Computed values

formula, space group, functional, result, measured
Hf2MoWO10, Cm, DFT (PBEsol), density 6.993 g/cm3; mean NN distance 1.882 Å; cell parameter a 7.804 Å; b-axis lattice constant 7.543 Å; cell parameter along the c axis 7.072 Å; lattice angle β of the conventional cell 114.6 deg, -
ordered Si₀.₇₅Ge₀.₂₅O₂, "C2, #5", DFT (PBE), density 2.580 g/cm3; mean NN distance 1.640 Å; cell parameter a 7.192 Å; b-axis lattice constant 7.188 Å; cell parameter along the c axis 7.093 Å; lattice angle β of the conventional cell 90.29 deg, -
ordered LiTa₀.₅Nb₀.₅O₃, "R3, #146", DFT (PBE), density 5.874 g/cm3; mean NN distance 1.940 Å; average distance from Ta to its 6 nearest neighbors 2.013 Å; average distance from Nb to its 6 nearest neighbors 2.012 Å, -
HgPd₃, "P6₃/mmc, #194", DFT (LDA), density 14.15 g/cm3; mean NN distance 2.746 Å; cell parameter a 5.537 Å; cell parameter along the c axis 4.595 Å; average distance from Hg to its 12 nearest neighbors 2.789 Å, -
ZrTiSnSiO8, I-4m2, DFT (PBE), density 4.834 g/cm3; mean NN distance 1.847 Å; cell parameter a 6.699 Å; cell parameter along the c axis 6.335 Å; average distance from Zr to its 4 nearest neighbors 2.091 Å; average distance from Ti to its 4 nearest neighbors 2.121 Å, -
Mo2RuIrO8, P2/m, DFT (r2SCAN), density 7.761 g/cm3; mean NN distance 1.959 Å; cell parameter a 4.725 Å; b-axis lattice constant 2.937 Å; cell parameter along the c axis 9.455 Å; lattice angle β of the conventional cell 90.80 deg, -
GaInAlSb₃, "P1, #1", DFT (r2SCAN), density 5.142 g/cm3; mean NN distance 2.686 Å; cell parameter a 7.674 Å; b-axis lattice constant 7.675 Å; cell parameter along the c axis 8.533 Å; average distance from In to its 4 nearest neighbors 2.822 Å, -
PdNiK₄As₄, "C2/m, #12", DFT (PBEsol), density 3.873 g/cm3; mean NN distance 2.735 Å; cell parameter a 14.11 Å; b-axis lattice constant 6.481 Å; cell parameter along the c axis 5.827 Å; lattice angle β of the conventional cell 91.60 deg, -
MgGe₂O₅, "P1̄, #2", DFT (r2SCAN), density 5.116 g/cm3; mean NN distance 1.817 Å; cell parameter a 5.078 Å; b-axis lattice constant 5.496 Å; cell parameter along the c axis 6.729 Å; average distance from Mg to its 8 nearest neighbors 2.331 Å, -
FeTa, "Pm3̄m, #221", DFT (PBE), density 13.67 g/cm3; mean NN distance 2.654 Å; average distance from Ta to its 8 nearest neighbors 2.654 Å; average distance from Fe to its 8 nearest neighbors 2.654 Å, -
Sb8S6TeSe5, Pm, r2SCAN+D3(BJ), density 5.288 g/cm3; mean NN distance 2.586 Å; cell parameter a 11.39 Å; b-axis lattice constant 3.933 Å; cell parameter along the c axis 11.83 Å; lattice angle β of the conventional cell 90.31 deg, -
NbZr₂TiO₈, "Pmmm, #47", DFT (PBEsol), density 5.260 g/cm3; mean NN distance 2.025 Å; cell parameter a 3.131 Å; cell parameter along the c axis 6.759 Å; average distance from Zr to its 6 nearest neighbors 2.066 Å, -
InY₃N₄, "Pm3̄m, #221", DFT (r2SCAN), density 6.367 g/cm3; mean NN distance 2.425 Å; cell parameter a 4.851 Å; average distance from Y to its 6 nearest neighbors 2.425 Å; average distance from In to its 6 nearest neighbors 2.425 Å, -
Pt2Si, P-62m, DFT (PBEsol), density 16.12 g/cm3; mean NN distance 2.422 Å; cell parameter a 6.491 Å; cell parameter along the c axis 3.543 Å; average distance from Si to its 9 nearest neighbors 2.558 Å, "density 16.271 g/cm³ (β, Fe2P type, X-ray density), a = 6.44, c = 3.573 Å (Fe2P type)"
In4Sn3Pb, I-42m, DFT (PBEsol), density 7.838 g/cm3; mean NN distance 3.015 Å; cell parameter a 8.276 Å; cell parameter along the c axis 6.326 Å; average distance from Sn to its 6 nearest neighbors 3.052 Å; average distance from Pb to its 6 nearest neighbors 3.155 Å, -
ordered In₀.₃Ga₀.₅Al₀.₂Sb, "Pm, #6", DFT (r2SCAN), density 5.297 g/cm3; mean NN distance 2.681 Å; cell parameter a 7.678 Å; b-axis lattice constant 4.443 Å; cell parameter along the c axis 18.23 Å; lattice angle β of the conventional cell 98.11 deg, -
WAg₃, "Fm3̄m, #225", DFT (PBEsol), density 12.97 g/cm3; mean NN distance 2.763 Å; cell parameter a 6.382 Å; average distance from W to its 8 nearest neighbors 2.763 Å; average distance from Ag to its 8 nearest neighbors 2.763 Å, -
ordered Mg₀.₅Zn₀.₅O, "P4/mmm, #123", DFT (PBE), density 5.096 g/cm3; mean NN distance 2.145 Å; average distance from Zn to its 6 nearest neighbors 2.148 Å; average distance from Mg to its 6 nearest neighbors 2.148 Å, -
Sn3SiGe4, P-43m, DFT (LDA), density 5.431 g/cm3; mean NN distance 2.497 Å; cell parameter a 5.909 Å; average distance from Si to its 4 nearest neighbors 2.433 Å; average distance from Sn to its 4 nearest neighbors 2.603 Å, -
ordered BeBr₀.₅Cl₁.₅, "Cm, #8", PBE+D3(BJ), density 2.421 g/cm3; mean NN distance 2.053 Å; cell parameter a 11.30 Å; b-axis lattice constant 5.260 Å; cell parameter along the c axis 5.297 Å; lattice angle β of the conventional cell 117.1 deg, -
Ti₂N₂S, "Cmc2₁, #36", DFT (PBE), density 2.793 g/cm3; mean NN distance 1.985 Å; cell parameter a 11.48 Å; b-axis lattice constant 5.996 Å; cell parameter along the c axis 5.385 Å; average distance from S to its 2 nearest neighbors 2.293 Å, -
ordered Hg₀.₅Cd₀.₅Se₀.₅Te₀.₂₅S₀.₂₅, "Cmm2, #35", DFT (PBE), density 6.354 g/cm3; mean NN distance 2.662 Å; average distance from Te to its 4 nearest neighbors 2.821 Å; average distance from S to its 4 nearest neighbors 2.625 Å, -
ordered K₀.₅Na₀.₅TaO₃, "Pmm2, #25", DFT (PBEsol), density 6.915 g/cm3; mean NN distance 2.139 Å; average distance from Na to its 4 nearest neighbors 2.773 Å, -
Mg₆S₄TeSe, "P3, #143", DFT (PBEsol), density 2.700 g/cm3; mean NN distance 2.478 Å; cell parameter a 7.178 Å; cell parameter along the c axis 6.626 Å; average distance from Se to its 4 nearest neighbors 2.546 Å; average distance from Te to its 4 nearest neighbors 2.756 Å, -
Na₂K₂OICl, "I4mm, #107", DFT (r2SCAN), density 2.515 g/cm3; mean NN distance 2.513 Å; average nearest-neighbor distance for iodine atoms 2.925 Å; average nearest-neighbor distance for chlorine atoms 2.853 Å, -
Pt₃PdGe₂Si₂, "Pm, #6", DFT (PBEsol), density 11.97 g/cm3; mean NN distance 2.438 Å; cell parameter a 5.653 Å; b-axis lattice constant 3.626 Å; cell parameter along the c axis 6.043 Å; lattice angle β of the conventional cell 90.28 deg, -
Al₈CuRhPtCo, "Cmmm, #65", DFT (PBE), density 5.306 g/cm3; mean NN distance 2.498 Å; cell parameter a 5.558 Å; b-axis lattice constant 8.462 Å; cell parameter along the c axis 8.467 Å; average distance from Rh to its 10 nearest neighbors 2.573 Å, -
Si5GeN8, I-4, DFT (PBEsol), density 3.904 g/cm3; mean NN distance 1.750 Å; cell parameter a 6.500 Å; cell parameter along the c axis 6.547 Å; average distance from Si to its 4 nearest neighbors 1.750 Å; average distance from Ge to its 4 nearest neighbors 1.833 Å, -
ordered Tl₃Ta₀.₅Nb₀.₅Se₄, "P4̄3m, #215", DFT (PBEsol), density 7.471 g/cm3; mean NN distance 2.693 Å; cell parameter a 7.796 Å; average distance from Nb to its 4 nearest neighbors 2.399 Å; average distance from Ta to its 4 nearest neighbors 2.396 Å, -
ordered Sn₀.₅Ge₀.₅Se₁.₅S₀.₅, "P1, #1", DFT (PBEsol), density 4.585 g/cm3; mean NN distance 2.337 Å; cell parameter a 5.751 Å; b-axis lattice constant 5.839 Å; cell parameter along the c axis 6.393 Å; average distance from S to its 2 nearest neighbors 2.336 Å, -
V₄ON₃, "Pm3̄m, #221", DFT (LDA), density 6.507 g/cm3; mean NN distance 2.029 Å; cell parameter a 4.058 Å; average distance from O to its 6 nearest neighbors 2.029 Å; average distance from N to its 6 nearest neighbors 2.029 Å, -
ordered CaSnSi₀.₅Ge₀.₅O₅, "C2, #5", DFT (PBEsol), density 4.771 g/cm3; mean NN distance 1.839 Å; cell parameter a 6.743 Å; b-axis lattice constant 9.014 Å; cell parameter along the c axis 7.221 Å; lattice angle β of the conventional cell 113.5 deg, -